First-principles data

| crystal | system | theory | remark | gallium-71 quadrupolar coupling magnitude C_Q averaged across 7 sites where the atom is gallium [MHz] | minimum absolute ⁷¹Ga quadrupolar coupling constant C_Q among 7 sites where that atom is Ga [MHz] | maximum absolute ⁷¹Ga quadrupolar coupling constant C_Q among 7 sites where that atom is Ga [MHz] | SD (1σ) of absolute ⁷¹Ga C_Q values (7 Ga sites) [MHz] |
|---|---|---|---|---|---|---|---|
| a-Ga-Zn-O (cation ratio Ga:Zn = 1:1) | nearest metal to an H on metal at an O vacancy holding two H (charge +2) | HSE06 on r2SCAN geometries | such values missed their lab check; a learned potential made the glass; some sites include a lasting rearrangement of the glass | 17.2 | 10.8 | 26.7 | 5.5 |